Computed values

MgPd, thin (110)-oriented layer, approximately 9 Å thick, with In on the outermost Mg sites; LDA; work function 4.83 eV
LiBi (P4/mmm), (110) surface, 14.1 Å film; r2SCAN; work function 3.87 eV